α-Al2O3 (0001) (hydroxylated, bridging OH: 15.3 nm⁻²), surface O atom (bonded to H and Al, and to W of the adsorbate; donating an H bond to O; 0.5 Å above the adsorbate-free surface's top heavy atom) beside intact adsorbed WF6, areal coverage of 0.73 per square nanometer by HSE06 ΔSCF on r²SCAN+rVV10 geometries (remark: its lab check passed, but had no case like this; a bond of the surface opens) => core-level O 1s binding energy (from the vacuum level of the adsorbate-free surface, calibrated to one measured line) 536.56 eV, core-level O 1s binding-energy shift (relative to the substrate's own line) 2.41 eV